1. amorphous Si4O5N2, one Xe atom, at one cell's bottleneck, in a ring of 6 Si, 3 N and 3 O atoms, centred 1.94 Å from the nearest atom of the undisturbed glass, closest contact Xe to Si 2.79 Å: rev-vdW-DF2 on r2SCAN+rVV10 geometries (remark: not checked against measurements; a learned potential made the glass) overall permeation barrier along the optimal minimum-energy path (MEP) through the glass, referenced to the isolated gas species 3.88 eV, energy barrier for diffusion along the easiest path through the glass (highest point minus lowest-energy site) 4.02 eV
2. amorphous Si3N4 with 4.3 NH2 and 4.3 NH per nm², reaction N-H* + TaCl5 → N-TaCl4* + HCl, 1.16 nm² cell, gas at 10 Pa: transition-state theory on rev-vdW-DF2//r2SCAN+rVV10 (remark: this method missed its lab check on sticking probabilities; includes a surface proton's move; its edge-sharing tetrahedra may be unusually reactive; one patch of a glass that a learned potential made; the slab has a lower form) activation energy of the reaction from the adsorbed state, from the local Arrhenius slope at 250 °C 0.83 eV, log10[k(250 °C)/s⁻¹] for the adsorbed precursor state reacting 4.8
3. orthorhombic Hf0.5Zr0.5O2 between TiN(111) electrodes with 5.6 more O per nm², Hf atom (bonded to 6 O at 2.07 to 2.45 Å and 1 C at 2.12 Å; bonded to the added C; 2.8 Å into the orthorhombic Hf0.5Zr0.5O2 from the electrode's outer plane that the polarization points towards) at interstitial C (1.4 Å outside the electrode's outer plane that the polarization points towards) in a stack: r2SCAN ΔSCF (remark: atoms' shifts narrowly missed their lab check; one small model of the interface; the oxide has a head-to-head domain wall; includes a wider rearrangement of the stack; without the defect, a final state screened by an electron from the metal, up to 1 eV under the poorly screened one; a final state screened by an electron from the metal, up to 1 eV under the poorly screened one; the frozen core made Hf's shifts 21% too large in test molecules) Hf 4f BE shift vs. the same atom without the defect -0.82 eV
4. bare copper(111), reaction [C4H9S]* + Hf(NMe2)4 → NMe2* + [C4H9S]Hf(NMe2)3 (Hf(NMe2)4 = tetrakis(dimethylamido)hafnium) at a full inhibitor layer of butanethiol (bound by BuSH → C4H9S* + ½ H2; 6.1 per nm²), 10 Pa gas pressure, 1.48 nm² cell: transition-state theory on optB88-vdW//r2SCAN+rVV10 (remark: not checked against measurements; a surface atom is drawn up, over an unknown barrier; an inhibitor lifts off the surface, over an unknown barrier; from a constrained structure, not a true saddle; includes a rearrangement of the surface; the final products' energy is unknown; the top may be a constrained point on the way into the layer; with estimated vibrations) log10(net TOF / s⁻¹) at 150 °C, without competing reactions -30.6, log10(net TOF / s⁻¹) at 250 °C, without competing reactions -25.8, log10(net TOF / s⁻¹) at 350 °C, without competing reactions -22.5
5. a-In–Ga–Zn–O with cation ratio In:Ga:Zn = 1:3:2, Ga atom (with a share of the trapped electrons; neighbours O at 1.88, 1.90 and 2.03 Å; nearest metal Zn at 2.47 Å; 1.57 Å from the defect) at an O vacancy holding one H (charge -1; as H on metal; the missing O was bonded to 1 Ga and 3 Zn; nearest metals Ga at 1.6 Å, Zn at 1.6 Å, Ga at 2.0 Å, Ga at 3.2 Å and Ga at 3.3 Å): r2SCAN ΔSCF (remark: not checked against measurements; a learned potential made the glass; it may ionize in a larger cell; metals trap two of the electrons, and in HSE06 such forms are almost never as stable as charge +1; without the cell's charged background, about 0.2 eV higher per unit of positive charge) XPS chemical shift ΔE_b of the Ga 2p level relative to its mean in the defect-free film -0.81 eV
6. ligand-exchange intermediate for RhCl3(g) + BH3(g) → RhHCl2(g) + BH2Cl(g), singlet, both breaking and forming bonds present: ωB97X-D3(BJ) r_B–Cl (bond formed during the reaction) 1.93 Å, Mayer bond order for the boron–chlorine bond established in the course of the reaction 0.81
7. reaction MoCpN* → Mo(Cp)* + N* on Mo/N-terminated β-Mo2N(001): harmonic transition-state theory on r2SCAN+rVV10//rev-vdW-DF2 (remark: the same calculation in rev-vdW-DF2 missed its lab check on barriers) log₁₀ of the forward rate constant k_f (s⁻¹) at 200 °C 7.2, log₁₀ of the forward rate constant k_f (s⁻¹) at 300 °C 8.3, log₁₀ of the forward rate constant k_f (s⁻¹) at 400 °C 9.0, log₁₀(k_−1/s⁻¹), reverse step, per site with θ = 1 for each reacting adsorbate, T = 300 °C 8.8
8. ScCo2Si2 [I4/mmm]: r2SCAN (remark: not checked against measurements) λ 0.203, transport e-ph coupling strength in the a direction, λ_tr,a 0.222, λ_tr along the c axis 0.225, ω_log 26.7 meV
9. the reaction CH2N* → CH2* + N* on Si-terminated TiSi(210) (axes b < c < a): RPBE//rev-vdW-DF2 (remark: not checked against measurements) reaction energy at infinite separation of the adsorbed species -0.28 eV
10. the reaction SiHI3* → SiHI2* + I* on Si-terminated CoSi2(111): r2SCAN+rVV10//rev-vdW-DF2 (remark: the same calculation in rev-vdW-DF2 missed its lab check) forward activation barrier from the adsorbed reactant 0.35 eV, apparent activation barrier, referenced to the gas-phase reactant -0.32 eV
11. C on Si's site near the interface of SiO2 on the polar faces of 4H-SiC, 1.4 Å into the 4H-SiC from interface 2, the C face, (000-1), of 4H-SiC against SiO2, at a site bonded to 4 C: HSE06 (remark: one site in one model) net spin magnetic moment in charge state -2 0.00 Bohr magnetons, distance from the C atom to its nearest bonded neighbour, C, charge state -2 1.642 Å, intrinsic atomic orbital (IAO) partial charge of C in charge state -2 0.10 e
12. B1 MgO, Pt on the Mg site, in the q = +2 charge state: HSE06 Pt self-force constant (same in all directions) 46.7 eV/Å²
13. aqueous cleavage of the Si-O bond of Si(OSiH3)2(SiH3)-OSiH3 (a cluster model of silicon's native oxide) by HF, explicit solvation by 3 further H2O, 1 mol dm⁻³ etchant, by an associative mechanism: ωB97M-V/SMD//B3LYP-D4 (remark: this method missed its lab check) reactant-complex free energy at 25 °C, referenced to the free reactants 38.3 kJ mol⁻¹, Gibbs energy change at 25 °C on going from the separated reactants to transition state 1 (Si-F formation accompanied by 2 H transfers) 57.9 kJ mol⁻¹, Gibbs free energy of the intermediate (adduct) relative to the separated reactants at 25 °C 53.8 kJ mol⁻¹, relative Gibbs energy of TS2 (Si-O cleavage and H transfer, 25 °C, separated reactants = 0) 56.3 kJ mol⁻¹, Gibbs free energy of the product complex relative to the separated reactants at 25 °C 28.8 kJ mol⁻¹
14. TaN [P-6m2], Si impurity, chemical-potential range limited by precipitation of the pure elements or by vacancies forming spontaneously, without other compounds as competing phases: RPBE on r2SCAN geometries (remark: not checked against measurements) equilibrium activation energy for diffusion by the interstitial mechanism, relative to its most stable site (Ta-rich limit) 7.66 eV, equilibrium activation energy for diffusion by the interstitial mechanism, relative to its most stable site (N-rich limit) 9.06 eV
15. a-In–Ga–Zn–O with cation ratio In:Ga:Zn = 1:1:4, O atom (bonded to 4 Zn; 3.50 Å from the defect) at an O vacancy holding two H (charge +2; as one H on metal and a hydroxyl; the missing O was bonded to 1 In and 3 Zn; nearest metals Zn at 1.9 Å, Zn at 2.0 Å, Zn at 2.4 Å, In at 2.6 Å and Ga at 3.1 Å): LAK on r2SCAN geometries (remark: such values missed their lab check; a learned potential made the glass) C_Q(¹⁷O) -3.55 MHz
16. reaction Ir(MeCp)(chd)* → Ir(cyclo[C(CH2)CHCHCHCH])(chd)* + H* on Ir(111), chd: 1,3-cyclohexadiene: rev-vdW-DF2 (remark: this method puts whole depositions too far uphill) reaction energy at infinite separation of the adsorbed species -2.82 eV
17. SiO2/Si0.75Ge0.25(001) interface with the Si0.75Ge0.25 strained to Si, Si dangling bond (backed by two Si and one Ge, a model of the Pb1 centre) near the interface, 1.0 Å into the Si0.75Ge0.25 from interface 1, total charge -1, reaction: Si-H + H in a bond of the channel → bare Si + H2: HISS (remark: one path at one site in one model; the bonds that change differ from those named; the reactants have a lower arrangement; the same calculation in HSE06 missed its lab check) energy of the initial state relative to the neutral dangling bond alone, H2 in the gas and an electron at the conduction edge of Si0.75Ge0.25 -0.12 eV
18. pseudomorphic V film on Cu(100): RPBE (remark: the same calculation in r2SCAN+rVV10 missed its lab check on wetting) energy change per atom on transferring metal from its unstrained bulk to monolayer 1 (negative when it wets) 0.82 eV, layer 2 addition energy per atom, relative to the equilibrium bulk metal -0.23 eV, layer 3 addition energy per atom, relative to the equilibrium bulk metal 0.16 eV, areal energy cost of depositing the first monolayer from the bulk metal (negative if favorable) 1.96 J/m^2, first-layer binding energy per atom with respect to isolated gas-phase atoms (positive if bound) 4.01 eV, first-monolayer subsurface energy relative to the surface overlayer, per atom (negative if burial is favoured) -0.51 eV
19. gaseous Mo(cod)(CO), name: carbonyl(1,5-cyclooctadiene)molybdenum: ωB97X-D3(BJ) Mo Hirshfeld charge 0.45 e, Hirshfeld charge on the 1,5-cyclooctadiene ligand -0.27 e, total Hirshfeld charge of the carbon monoxide ligand -0.18 e
20. metathesis reaction HfI4 + SiH2Cl2 → HfClI3 + SiH2ClI in the gas phase: ωB97M-V//ωB97X-D3(BJ) (remark: not checked against measurements) H(TS) − H(separated reactants) at 298 K on the singlet (S = 0) surface 79.0 kJ mol⁻¹
21. dissociative ionization of gas-phase SF6 by electron impact to give SF5⁺ + F + 2e⁻: r2SCAN-D4//ωB97X-D3(BJ) (remark: not checked against measurements) minimum energy thermochemically required for the reaction at 0 K 14.01 eV
22. wurtzite-structure AlN containing 16.7 at.% zinc and 16.7 at.% hafnium relative to total cations, (0001) film, in-plane biaxial strain -2%, a single quasi-random Al32Zn8Hf8N48 configuration: r2SCAN+rVV10 effective CN of N 3.8, average bond length of N 1.919 Å
23. InAs [F-43m], Lomer edge dislocation, Burgers vector 1/2⟨110⟩, line along ⟨110⟩, glide plane (001), core structure: 5/7 ring, dipole array with cores 21 Å apart: r2SCAN (remark: not checked against measurements; the crystal between the cell's cores is strongly sheared) (ΔV/V_bulk)_min of the atomic Voronoi cells at the In core -9.3 %, most positive relative deviation of an atom's Voronoi cell volume from its bulk value at the In core 21.4 %
24. the gas-phase dissociation SiClBr → SiCl + Br: B2GP-PLYP-D3(BJ)//ωB97X-D3(BJ) (remark: not checked against measurements) bond dissociation energy at 0 K 3.70 eV